First-principles data

Calculations on ZrIrBi [F-43m] with r2SCAN yield a highest phonon frequency of 214 cm-1, a highest longitudinal phonon frequency at gamma of 201 cm-1, a mean phonon frequency of 139 cm-1, a Debye temperature of the mean phonon frequency of 267 K, a widest phonon gap of 20 cm-1 and a zero point energy of 25.8 meV/atom.
With r2SCAN, we obtain for UOs2Si2 [I4/mmm] a vibrational free energy (50 K) of 41 meV/atom, a vibrational free energy (100 K) of 38 meV/atom, a vibrational free energy (200 K) of 21 meV/atom, a vibrational free energy (298 K) of -5 meV/atom, a vibrational free energy (600 K) of -126 meV/atom and a vibrational free energy (1000 K) of -344 meV/atom.
With r2SCAN, we obtain for MgZnNI [Pnma] (calculated at 600 K) a lattice thermal conductivity of 1.4 W/(m K), an isotopically pure lattice thermal conductivity of 1.4 W/(m K), a lattice thermal conductivity in 100 nm grains of 1.3 W/(m K), a lattice thermal diffusivity of 0.75 mm²/s, an isochoric heat capacity of 1.89 MJ/(m³ K) and a heat capacity weighted anharmonic linewidth percent of frequency of 6.3.
Calculations on YRh2B2C [I4/mmm] with r2SCAN yield a percent change of axes for 1 percent of volume (a) of 0.34 and a percent change of axes for 1 percent of volume (c) of 0.33.
With r²SCAN + SOC, we obtain for PdP2 [C2/c] (remark: The undoped crystal's own electrons and holes change the coefficient by 10 μV/K or more up to 10¹⁸ per cm³ at 600 K and up to 10¹⁹ at 900 K, and the second set's often at heavier doping and lower temperature too. Those values, of which some even have their sign reversed, hang on the gap, and on giving electrons and holes the same relaxation time. r2SCAN usually makes a gap too narrow. HSE06 gives these bands a gap of 0.99 eV) a undoped Seebeck coefficient (best conducting, 300 K) of -720 μV/K, a undoped Seebeck coefficient (best conducting, 600 K) of -269 μV/K, a undoped Seebeck coefficient (best conducting, 900 K) of -99 μV/K, a undoped Seebeck coefficient (second, 300 K) of -490 μV/K, a undoped Seebeck coefficient (second, 600 K) of -321 μV/K and a undoped Seebeck coefficient (second, 900 K) of -277 μV/K.
Calculations on ordered Sc0.125Ga0.875N [Cm] with r2SCAN yield a rms displacement at 298 K (Sc, a) of 0.067 Å, a rms displacement at 298 K (Sc, b) of 0.062 Å, a rms displacement at 298 K (Sc, c) of 0.064 Å, a rms displacement at 298 K (Ga, a) of 0.061 Å, a rms displacement at 298 K (Ga, b) of 0.060 Å and a rms displacement at 298 K (Ga, c) of 0.060 Å.
With r2SCAN, we obtain for LaYZn2Ge2 [P6_3/mmc] an electron phonon coupling lambda of 0.16, a three lowest branches share of lambda of 9 %, a superconducting temperature of 0.00 K, a superconducting temperature anisotropic of 0.00 K, a Sommerfeld coefficient with phonon enhancement of 2.7 mJ/(K² mol of formula units) and a states of both spins at Fermi level of 0.17 per eV per atom.
Calculations on neodymium magnesium titanate (Nd2MgTiO6) [P2_1/c] (calculated at 300 K) with r2SCAN yield a lattice thermal conductivity within one 100 nm grain (a) of 3.4 W/(m K), a lattice thermal conductivity within one 100 nm grain (b) of 2.9 W/(m K) and a lattice thermal conductivity within one 100 nm grain (c) of 3.5 W/(m K).
Calculations on W3MoS8 [P-6m2] with r²SCAN+rVV10 yield a spontaneous polarisation of 0.0 μC/cm².
With r2SCAN, we obtain for GdBi2O4Cl [P4/mmm] (at 600 K) a median speed (heat carriers along the best direction) of 2.0 km/s and a median lifetime (heat carriers along the best direction) of 4.8 ps.
Calculations on Zn2InSbO6 [R3] with HSE06 yield an electronic permittivity of 4.02, a refractive index of 2.01, a birefringence of 0.033, a reflectance below the gap of 0.112 and an electronic polarisability of 13.6 Å³ per formula unit.
With r²SCAN+rVV10, we obtain for Cu2HgGeTe2Se2 [C2] (calculated at 300 K) a frequency below which heat is carried (50%) of 22 cm-1 and a frequency below which heat is carried (90%) of 85 cm-1.
Calculations on samarium hydroxysulfate (Sm(SO4)(OH)) [P2_1/c] with HSE06 yield an electronic permittivity of 2.95, a refractive index of 1.72, a birefringence of 0.016, a reflectance below the gap of 0.070 and an electronic polarisability of 8.38 Å³ per formula unit.
Calculations on SrSiF [R-3m] with r2SCAN yield a vibrational free energy (50 K) of 40 meV/atom, a vibrational free energy (100 K) of 37 meV/atom, a vibrational free energy (200 K) of 23 meV/atom, a vibrational free energy (298 K) of -1 meV/atom, a vibrational free energy (600 K) of -116 meV/atom and a vibrational free energy (1000 K) of -328 meV/atom.
Calculations on TlCr3S5 [C2/m] with r2SCAN yield a calculated least direct gap of 1.05 eV and a calculated band gap with spin-orbit coupling of 0.74 eV.
Calculations on La2SnO5 [Pbam] with r2SCAN yield a strongest infrared line of 269 cm-1, a strongest infrared line's intensity of 1883 km/mol, a total infrared intensity of 7154 km/mol and a highest polar longitudinal frequency of 606 cm-1.